DFT results

r²SCAN+rVV10 with HSE06 band edges run on film of Al(111) on Ba₅Ta₄O₁₅(0001), coincidence cell 2 (remark: this method failed a lab check: a barrier's change between two metals on one substrate) finished: Schottky barrier height for electrons = 0.835 eV, Schottky barrier height for holes = 3.51 eV
HSE06 + spin-orbit coupling run on interface of Zn₀.₁₈₇₅Mg₀.₈₁₂₅S with Ge on Ge(110) finished: ΔEv (first layer relative to the second layer) = -2.98 eV, calculated energy gap of the first layer = 4.11 eV, calculated energy gap of the second layer = 0.716 eV
HSE06 + spin-orbit coupling run on interface of Zn₀.₄₃₇₅Cd₀.₅₆₂₅Se with Zn₀.₁₂₅Cd₀.₂₅Mg₀.₆₂₅S₀.₁₂₅Se₀.₁₂₅Te₀.₇₅ on GaSb(001) finished: ΔEc (second layer relative to the first layer) = 0.869 eV, ΔEv (first layer relative to the second layer) = -0.257 eV, calculated energy gap of the first layer = 1.51 eV, calculated energy gap of the second layer = 2.12 eV
r²SCAN+rVV10 run on Mo₂C(101)/PtTe₂(0001) stack finished: separation work = 2.04 J/m², shortest interatomic distance across the interface = 2.62 angstrom, Φ(film) − Φ(substrate) = -0.436 eV
r²SCAN+rVV10 run on Ti₆O(0001)/K₂S(111) stack finished: shortest interatomic distance across the interface = 2.49 angstrom, interface dipole = 4.10 eV
r²SCAN+rVV10 run on Pt(001) on Al₂O₃(011̄2) (corundum structure) (remark: this method failed a lab check: a work of adhesion's change between two substrates) finished: ideal work of separation (W_sep) = 1.47 J/m², effective work of adhesion min(W_sep, 2γ_metal) = 1.47 J/m², equilibrium wetting angle θeq = 114 degrees; vs measured: Pt on Al2O3 (α): work of adhesion 2.16 J/m² ((0001) face, liquid metal, sessile drop)
r²SCAN+rVV10 run on Fm-3m Ag(110) on P-3m1 MgI2(0001) (remark: this method failed a lab check: work of separation) finished: separation work = 0.364 J/m²
r²SCAN+rVV10 run on LaBr₂ bilayer (remark: this method failed a lab check: normal stiffness) finished: perpendicular interlayer spring constant per unit area (k⊥) = 37.8 GPa/nm